Simulation summary

Task: estimate the r2SCAN+rVV10 on rescaled rev-vdW-DF2 geometries result for Ti in place of one N atom 0.8 Å below the N-terminated ε-TaN(10-11) surface (titanium relaxes away from the ideal site) (remark: the same calculation in rev-vdW-DF2 missed its lab check on pure metals; reference state: metastable, as a structure with a displaced host atom lies over 1 eV lower).
Answer: segregation energy (from the like site 4.8 Å deep, negative if this site is favored) -6.83 eV

Task: estimate the PBEsol on r2SCAN geometries result for Fe on Ga's site at the I1 stacking fault on (0001) in GaN [P63mc] (charge 0) (remark: not checked against measurements).
Answer: segregation energy (on the site nearest the fault plane, negative if bound) 0.002 eV and segregation energy (on the lowest site near the fault, negative if bound) -0.017 eV

Q: What does DFT-r2SCAN give for palladium on a nickel site at an antiphase domain boundary lying on (110) in cubic NiAl (nickel monoaluminide) [Pm-3m] (shift vector 1/2[1-11], laterally offset from the ideal fault structure) (remark: not checked against measurements)?
A: The segregation energy (on the site nearest the fault plane, negative if bound) is -0.191 eV.

Q: What does DFT-r2SCAN give for substitutional Zr solute on the Hf site at the (0001) deformation fault (I2) in hexagonal Hf (hafnium) [P63/mmc] (remark: not checked against measurements)?
A: The segregation energy (on the site nearest the fault plane, negative if bound) is -0.024 eV.

Task: estimate the BEEF-vdW on rescaled rev-vdW-DF2 geometries result for O in place of one Rh atom 2.3 Å below the Al/Rh-terminated RhAl(110) surface (O relaxes off the site) (remark: the same calculation in rev-vdW-DF2 missed its lab check on pure metals; metastable, as the impurity lies over 1 eV lower away from the site; reference state: run without spin, though it may be magnetic).
Answer: segregation energy (from the like site 4.3 Å deep, negative if this site is favored) -0.48 eV

Q: What does PBEsol on r2SCAN geometries give for tin on an aluminum site at an antiphase domain boundary lying on (110) in cubic AlAs (aluminum arsenide) [F-43m] (after a lateral shift from the ideal structure, charge state +1) (remark: not checked against measurements)?
A: The segregation energy (on the site nearest the fault plane, negative if bound) is -0.671 eV.

Task: estimate the HSE06 on r2SCAN geometries (VASP) result for yttrium replacing indium at the intrinsic stacking fault on the (111) plane in cubic InP (indium phosphide) [F-43m] (charge state 0) (remark: not checked against measurements).
Answer: segregation energy (on the site nearest the fault plane, negative if bound) -0.091 eV

Task: estimate the DFT-r2SCAN result for tin on an aluminum site at an I1-type (0001) stacking fault in hexagonal AlN (aluminum nitride) [P63mc] (charge state +1) (remark: not checked against measurements).
Answer: segregation energy (on the site nearest the fault plane, negative if bound, from the side of the polar fault on which the guest's energy is lower) 0.000 eV and segregation energy (on the lowest site near the fault, negative if bound, from the side of the polar fault on which the guest's energy is lower) -0.001 eV

Task: estimate the PBEsol on r2SCAN geometries result for N on Te's site at the intrinsic stacking fault on (111) in CdTe [F-43m] (charge -1) (remark: not checked against measurements).
Answer: segregation energy (on the site nearest the fault plane, negative if bound, from the side of the polar fault on which the guest's energy is lower) 0.032 eV and segregation energy (on the lowest site near the fault, negative if bound, from the side of the polar fault on which the guest's energy is lower) 0.017 eV

Task: estimate the RPBE on r2SCAN geometries result for substitutional Zn on the Cu site at the maximum of the generalized stacking fault energy (GSFE) curve for 1/6[11-2] slip on the (111) plane in cubic Cu (copper) [Fm-3m] (remark: not checked against measurements).
Answer: segregation energy (on the site nearest the fault plane, negative if bound) -0.026 eV

Q: What does PBEsol on r2SCAN geometries give for Mn on Mo's site at the coherent twin boundary on (112) in Mo [Im-3m] (remark: not checked against measurements; this method finds another magnetic state)?
A: The segregation energy (on the site nearest the fault plane, negative if bound) is -0.082 eV and the segregation energy (on the lowest site near the fault, negative if bound) is -0.183 eV.

Q: What does PBEsol on rescaled r2SCAN geometries (VASP) give for bismuth replacing phosphorus at the intrinsic stacking fault on the (111) plane in cubic AlP (aluminum phosphide) [F-43m] (charge state 0) (remark: not checked against measurements)?
A: The segregation energy (on the site nearest the fault plane, negative if bound) is -0.028 eV.

Q: What does RPBE on r2SCAN geometries give for Si on Pt's site at the intrinsic stacking fault on (111) in Pt [Fm-3m] (remark: not checked against measurements; a lower structure may be missing; may be too low, as whole planes slid)?
A: The segregation energy (on the site nearest the fault plane, negative if bound) is -0.579 eV.

Q: What does r2SCAN+rVV10 on rescaled rev-vdW-DF2 geometries give for S_Si in δ-Ni2Si(100) (Ni termination, depth 0.6 Å) (unit cell with b < a < c, S leaves the site during geometry optimization) (remark: the same calculation in rev-vdW-DF2 missed its lab check on pure metals)?
A: The segregation energy (from the like site 3.5 Å deep, negative if this site is favored) is -2.34 eV.

Q: What does PBEsol on rescaled r2SCAN geometries (VASP) give for interstitial Ag at the (111) extrinsic stacking fault in cubic Ge (germanium) [Fd-3m] (charge state +1) (remark: not checked against measurements)?
A: The segregation energy (on the lowest site in or beside the fault, negative if bound) is -0.171 eV.

Q: What does HSE06 on r2SCAN geometries give for Zn-site Li at the (11-20) prism-plane stacking fault in hexagonal ZnO (zinc oxide) [P63mc] (fault vector 1/2[1-101], defect charge q = -1) (remark: not checked against measurements)?
A: The segregation energy (on the site nearest the fault plane, negative if bound) is -0.039 eV.

Task: estimate the DFT-r2SCAN result for substitutional Tl solute on the In site at the (0001) deformation fault (I2) in hexagonal InN (indium nitride) [P63mc] (charge state 0) (remark: not checked against measurements).
Answer: segregation energy (on the site nearest the fault plane, negative if bound) -0.043 eV and change in the fault energy per 1% of sites (estimated for a dilute random solution) -0.8 mJ/m²

Q: What does RPBE on r2SCAN geometries give for Ir on Ru's site at the I2 stacking fault on (0001) in Ru [P63/mmc] (remark: not checked against measurements)?
A: The segregation energy (on the site nearest the fault plane, negative if bound) is -0.098 eV.

Q: What does DFT-r2SCAN give for substitutional Os on the Ta site at the maximum of the generalized stacking fault energy (GSFE) curve for 1/2[1-11] slip on the (110) plane in cubic Ta (tantalum) [Im-3m] (remark: not checked against measurements)?
A: The segregation energy (on the site nearest the fault plane, negative if bound) is 0.335 eV, the segregation energy (on the lowest site near the fault, negative if bound) is 0.014 eV and the change in the fault energy per 1% of sites (estimated for a dilute random solution) is 20.6 mJ/m².

Q: What does BEEF-vdW on rescaled rev-vdW-DF2 geometries give for I in place of one Si atom in the top plane of the Co/Si-terminated CoSi(100) surface (I relaxes off the site) (remark: the same calculation in rev-vdW-DF2 missed its lab check on pure metals)?
A: The segregation energy (from the like site 4.4 Å deep, negative if this site is favored) is -5.79 eV.

Q: What does DFT-r2SCAN give for aluminum replacing zinc at the intrinsic stacking fault on the (111) plane in cubic ZnTe (zinc telluride) [F-43m] (charge state +1) (remark: not checked against measurements)?
A: The segregation energy (on the site nearest the fault plane, negative if bound, from the side of the polar fault on which the guest's energy is lower) is -0.002 eV.

Q: What does PBEsol on rescaled r2SCAN geometries (VASP) give for arsenic on a gallium site at an antiphase domain boundary lying on (110) in cubic GaP (gallium phosphide) [F-43m] (after a lateral shift from the ideal structure, charge state 0) (remark: not checked against measurements; the reference site may not be converged)?
A: The segregation energy (on the site nearest the fault plane, negative if bound) is -0.487 eV.

Q: What does RPBE on r2SCAN geometries give for substitutional Co on the Ag site at the maximum of the generalized stacking fault energy (GSFE) curve for 1/6[11-2] slip on the (111) plane in cubic Ag (silver) [Fm-3m] (remark: not checked against measurements)?
A: The segregation energy (on the site nearest the fault plane, negative if bound) is 0.036 eV and the segregation energy (on the lowest site near the fault, negative if bound) is 0.000 eV.

Q: What does PBEsol on r2SCAN geometries give for P_As at the (111) CTB in cubic InAs (indium arsenide) [F-43m] (rotational twin, charge state 0) (remark: not checked against measurements)?
A: The segregation energy (on the site nearest the fault plane, negative if bound) is 0.001 eV and the segregation energy (on the lowest site near the fault, negative if bound) is -0.001 eV.